Computed values

compound & case & theory & remark & change in electrostatic potential difference across the slab (vacuum above minus vacuum below) [mV] & switchable 2D polarisation (half the magnitude of the change in vertical dipole per unit area) [pC/m] \\
\hline
antiparallel bilayer of CdBr2 on InSe sliding from AbbA BaC to AbbA CbA stacking & stacking listed bottom to top, anions in uppercase, layers strained to a common in-plane lattice constant & HSE06-D3(BJ) on r²SCAN+rVV10 geometries & not checked against measurements & 12.0 & 0.053 \\